DFT results

1. beta-trisilicon tetranitride in P6_3/m, no. 176, P–C defect pair (P_Si–C_Si), charge -1, C1 symmetry, local vibrational mode: the 3rd highest of 5, in a phonon gap: RPBE at r2SCAN's lattice (remark: its lab check passed, but had no case like this) harmonic wavenumber 818 cm-1
2. (0001)-oriented α-quartz (SiO2) with surface fluorine at an areal density of 9.7 atoms/nm², etch step (*O)2SiF2 + HF(g) + HF(g) → (*O)SiF3 + *OH + HF(g) (HF breaking the Si-O back bond, with a second HF as the proton's relay), 1.44 nm² cell: HSE06-D3(BJ)//r2SCAN+rVV10 with a CCSD(T) cluster correction (remark: not checked against measurements) co-adsorption energy of both molecules before reaction (negative if bound) -0.47 eV, reaction energy (from the separated reactants to the separated products) 0.03 eV, reaction energy (from the separated reactants to the adsorbed products, before desorption) -0.20 eV
3. bare RuAl(110) surface, surface Ru atom (bonded to 6 Al and 4 Ru, and to F and Ta of the adsorbate; 0.1 Å above the adsorbate-free surface's top heavy atom; one of 2 alike) beside intact adsorbed TaF5, coverage 1.00 per nm²: PBEsol ΔSCF on r2SCAN+rVV10 geometries (remark: its lab check passed, but had no case like this; its calibration, in a metal, may not carry over) core-level Ru 3d5/2 binding energy (from the Fermi level, calibrated to one measured line) 278.86 eV
4. reaction Ru(chd)(CO)3(g) + 2 [Al(CH3)2Cl]2(g) → RuAl2(s) + 2 Al(CH3)Cl2(g) + chd(g) + 3 CO(g) + 6 CH3(g), chd: 1,3-cyclohexadiene: RPBE//rev-vdW-DF2 (remark: this method missed its lab check, putting depositions too far uphill) electronic reaction energy 12.62 eV, reaction free energy with each gas at 1 bar (200 °C) 5.50 eV, reaction free energy with each gas at 1 bar (300 °C) 4.19 eV, reaction free energy with each gas at 1 bar (400 °C) 2.90 eV